Calculated properties

Crystal; Space group; Functional; Calculated band gap [eV]
Mg2TeS; I-42d; DD-RSH-CAM with spin-orbit coupling; 4.0
β-NaN3; -; r2SCANh; 5.3
half-Heusler TiPdSn; -; r2SCAN+rVV10; 0.6
IrF3; R-3c; HSE06; 3.3